Calculated properties

r2SCAN predicts that monoclinic double perovskite La2MgHfO6 (at 300 K) has a phonon frequency at 50% of cumulative κ_lat (grain size 100 nm) of 63 cm^-1 and a phonon frequency at 90% of cumulative κ_lat (grain size 100 nm) of 256 cm^-1.
r2SCAN predicts that O6 Rh1 Sb1 Sn1 (P42nm) (at 300 K) has a phonon frequency at 50% of cumulative κ_lat (grain size 100 nm) of 124 cm^-1 and a phonon frequency at 90% of cumulative κ_lat (grain size 100 nm) of 255 cm^-1.
r2SCAN predicts that Al4 C2 S1 Se1 (I-4) (at 300 K) has a phonon frequency at 50% of cumulative κ_lat (grain size 100 nm) of 122 cm^-1 and a phonon frequency at 90% of cumulative κ_lat (grain size 100 nm) of 275 cm^-1.
r2SCAN gives Cr1 O1 Te2 Y1 (C2/m) (at 300 K) a phonon frequency at 50% of cumulative κ_lat (grain size 100 nm) of 64 cm^-1 and a phonon frequency at 90% of cumulative κ_lat (grain size 100 nm) of 114 cm^-1.
r2SCAN gives Al1 La1 O3 (Cmcm) (at 300 K) a phonon frequency at 50% of cumulative κ_lat (grain size 100 nm) of 67 cm^-1 and a phonon frequency at 90% of cumulative κ_lat (grain size 100 nm) of 322 cm^-1.
r2SCAN+U gives Ba1 Ni1 O6 Te1 (P312) (at 300 K) a phonon frequency at 50% of cumulative κ_lat (grain size 100 nm) of 95 cm^-1 and a phonon frequency at 90% of cumulative κ_lat (grain size 100 nm) of 269 cm^-1.
r2SCAN predicts that Ba1 O6 Sb2 (P-31m) (at 300 K) has a phonon frequency at 50% of cumulative κ_lat (grain size 100 nm) of 87 cm^-1 and a phonon frequency at 90% of cumulative κ_lat (grain size 100 nm) of 293 cm^-1.
r2SCAN+rVV10 gives anticotunnite Rb2S (at 300 K) a phonon frequency at 50% of cumulative κ_lat (grain size 100 nm) of 36 cm^-1 and a phonon frequency at 90% of cumulative κ_lat (grain size 100 nm) of 97 cm^-1.
r2SCAN+U gives Ba1 Er2 Ni1 O5 (Immm) (at 300 K) a phonon frequency at 50% of cumulative κ_lat (grain size 100 nm) of 79 cm^-1 and a phonon frequency at 90% of cumulative κ_lat (grain size 100 nm) of 299 cm^-1.
r2SCAN predicts that YbAl2S4 (Cccm) (at 300 K) has a phonon frequency at 50% of cumulative κ_lat (grain size 100 nm) of 137 cm^-1 and a phonon frequency at 90% of cumulative κ_lat (grain size 100 nm) of 321 cm^-1.
r2SCAN+rVV10 predicts that Pt1 S1 Se1 (C2/m) (at 300 K) has a phonon frequency at 50% of cumulative κ_lat (grain size 100 nm) of 80 cm^-1 and a phonon frequency at 90% of cumulative κ_lat (grain size 100 nm) of 141 cm^-1.
r2SCAN+rVV10 predicts that Bi2 Ca2 Cs1 Rb1 (P4mm) (at 300 K) has a phonon frequency at 50% of cumulative κ_lat (grain size 100 nm) of 39 cm^-1 and a phonon frequency at 90% of cumulative κ_lat (grain size 100 nm) of 174 cm^-1.
r2SCAN predicts that Na4 O4 Ti1 (P-1) (at 600 K) has a phonon frequency at 50% of cumulative κ_lat (grain size 100 nm) of 73 cm^-1 and a phonon frequency at 90% of cumulative κ_lat (grain size 100 nm) of 210 cm^-1.
r2SCAN gives Hg1 Mg1 S2 (P-4m2) (at 300 K) a phonon frequency at 50% of cumulative κ_lat (grain size 100 nm) of 98 cm^-1 and a phonon frequency at 90% of cumulative κ_lat (grain size 100 nm) of 186 cm^-1.
r2SCAN+rVV10 gives MgZn3Te4 (I-42m) (at 300 K) a phonon frequency at 50% of cumulative κ_lat (grain size 100 nm) of 43 cm^-1 and a phonon frequency at 90% of cumulative κ_lat (grain size 100 nm) of 90 cm^-1.
r2SCAN gives Ba3 Ca1 O9 Ru2 (P-3m1) (at 300 K) a phonon frequency at 50% of cumulative κ_lat (grain size 100 nm) of 79 cm^-1 and a phonon frequency at 90% of cumulative κ_lat (grain size 100 nm) of 285 cm^-1.